DFT results

We ran DFT (PBEsol) on Co1 Cu1 Sn2 (P-3m1) and found that its volume is 17.3 A^3/atom.
We ran PBE+D3(BJ) on Ga1 In1 S1 Se1 (P3m1) (-3% isotropic strain within the (0001) plane) and found that its lattice parameter a is 3.703 Å, its lattice constant c is 16.32 Å, its density ρ is 5.064 g/cm^3, its mean nearest-neighbour distance is 2.481 Å, its minimum distance from Se to its nearest neighbors is 2.462 Å and its distance from Se to its farthest first-shell neighbor is 2.591 Å.
When Nb1 O6 Sr2 Zr1 (I4/m) (-2.4% isotropic strain within the (100) plane) is calculated with CHGNet 0.3.0 (machine-learned potential), the volume is 13.7 A^3/atom.
We ran DFT (PBE) on O6 Ru1 Sr2 Ti1 (I4/m) (+1.2% isotropic strain within the (001) plane) and found that its average DOS within approximately ±0.2 eV of the Fermi level is 0.238 states/eV per atom, its near-EF spin polarization is -86.56 %, its maximum site-projected spin moment is 1.063 Bohr magnetons, its total energy per atom referenced to zero strain is 3.177 meV/atom and its average in-plane stress (σxx + σyy)/2 (tensile > 0) is 3.593 GPa.